Simulation summary

Compound & Symmetry & System & Functional & Remark & Surface energy γ [J/m^2] \\
\hline
Ti2Ag5 & I4/mmm, tetragonal & (110) facet, 4.1 Å film & DFT-HSE06 & doubtful: it includes the strain energy of another functional's geometry & 1.3 \\